Calculated properties

| Crystal | Space group | System | Functional | Result | observed |
|---|---|---|---|---|---|
| BeZn<sub>8</sub>Te<sub>9</sub> | Cm | closely spaced impurity pair | r2SCAN | calculated widest gap near the Fermi level 2.038 eV; calculated gap between filled and empty levels 2.038 eV | - |
| Ga<sub>6</sub>AlPAs<sub>6</sub> | R3m | neutral Al interstitial, 42 atoms per supercell | PBEsol | calculated widest gap near the Fermi level 0.377 eV; calculated gap between filled and empty levels 0.000 eV | - |
| Cu2ZnSiS4 | Pmn21 | As substituting for Si, 1 in 4 | HSE06 | calculated widest gap near the Fermi level 1.092 eV; calculated gap between filled and empty levels 0.667 eV; net spin moment of the cell 1 μB; largest spin moment on one atom 0.142 μB | undoped Cu2ZnSiS4 (wurtz-stannite, Pmn21): band gap = 3.1 eV (indirect, E parallel to c, extrapolated to 0 K) |
| Ga<sub>3</sub>PAsSb | P-4m2 | - | HSE03 | calculated widest gap near the Fermi level 0.858 eV; calculated gap between filled and empty levels 0.858 eV | - |